Calculated properties

Si(100)-(2×1), with one NH2 and one H on each dimer, and every NH2 on the same side of the row, reaction N-H* + Hf(MeCp)2Me(OMe) → N-Hf(MeCp)2(OMe)* + CH4 (Hf(MeCp)2Me(OMe) = methoxo(methyl)bis(methylcyclopentadienyl)hafnium), 1.18 nm² cell by rev-vdW-DF2//r2SCAN+rVV10 (remark: r2SCAN+rVV10 missed its lab check on barriers; crowded by its periodic images) => surface reaction barrier starting from the adsorbed state 1.10 eV
adsorbate-free (111) surface of CoSi2 whose outermost trilayer is Si-Co-Si, reaction MoCl5 → MoCl4* + Cl* at a full inhibitor layer of butanethiol (bound by BuSH → C4H9S* + H*; 3.6 per nm²), 1.10 nm² surface unit cell by optB88-vdW//r2SCAN+rVV10 (remark: not checked against measurements; from a constrained structure, not a true saddle; the adsorbed precursor is ionized, so this holds only at about one per cell) => surface reaction barrier starting from the adsorbed state 0.34 eV